Task: estimate the r2SCAN+SOC result for neutral interstitial arsenic in GaIn<sub>4</sub>AsSb<sub>4</sub> (R3m, no. 160) (supercell of 30 atoms) (remark: doubtful: a missing or small moment may come from starting with too little spin, or none).
Answer: electronic density of states near the Fermi level (within about 0.4 eV) 0.128 states/eV per atom

Q: What does DFT (PBEsol) give for neutral interstitial antimony in CaSb<sub>3</sub> (C2/m, no. 12) (supercell of 32 atoms)?
A: The electronic density of states near the Fermi level (within about 0.4 eV) is 0.360 states/eV per atom.

Task: estimate the HSE06 hybrid DFT result for oxygen-site sulfur in Sn<sub>3</sub>La<sub>5</sub>O (Fmmm, no. 69) (1 of 4 replaced).
Answer: electronic density of states near the Fermi level (within about 0.4 eV) 0.641 states/eV per atom

Q: What does DFT (PBEsol) give for boron-site nitrogen in Pd<sub>2</sub>B (Pnnm, no. 58) (1 of 8 replaced)?
A: The electronic density of states near the Fermi level (within about 0.4 eV) is 0.270 states/eV per atom.

Task: estimate the r2SCAN+SOC result for gallium-site cadmium in Al<sub>5</sub>GaLa<sub>2</sub> (Amm2, no. 38) (1 of 4 replaced).
Answer: electronic density of states near the Fermi level (within about 0.4 eV) 0.341 states/eV per atom

Task: estimate the r2SCAN meta-GGA result for aluminum-site silicon in Al<sub>2</sub>Pt<sub>3</sub>Sr (P6/mmm, no. 191) (doped with 16.7% silicon).
Answer: electronic density of states near the Fermi level (within about 0.4 eV) 0.285 states/eV per atom

Q: What does DFT (PBEsol) give for vanadium-site strontium in D022 vanadium trialuminide (1 of 9 replaced)?
A: The electronic density of states near the Fermi level (within about 0.4 eV) is 0.359 states/eV per atom.

Task: estimate the SG4 result for calcium-site sodium in Pd<sub>6</sub>HfCa (P4/mmm, no. 123) (1 of 4 replaced).
Answer: electronic density of states near the Fermi level (within about 0.4 eV) 0.694 states/eV per atom

Task: estimate the r2SCAN+SOC result for neutral antisite zirconium on the tantalum sublattice in Ta<sub>2</sub>Zr (Fd-3m, no. 227) (supercell of 24 atoms).
Answer: electronic density of states near the Fermi level (within about 0.4 eV) 1.678 states/eV per atom

Q: What does optB86b-vdW give for Pd substituting for V in VCo3 (Pm-3m) (1 in 8)?
A: The electronic density of states near the Fermi level (within about 0.4 eV) is 1.254 states/eV per atom.

Q: What does HSE06 hybrid DFT give for neutral antisite platinum on the silicon sublattice in Pt<sub>2</sub>CaGeSi (P4/nmm, no. 129) (supercell of 30 atoms)?
A: The electronic density of states near the Fermi level (within about 0.4 eV) is 0.376 states/eV per atom.

Task: estimate the HSE06 hybrid DFT result for a neutral carbon interstitial in Au<sub>3</sub>Ba<sub>2</sub>Si (Pmm2, no. 25) (supercell of 24 atoms).
Answer: electronic density of states near the Fermi level (within about 0.4 eV) 0.392 states/eV per atom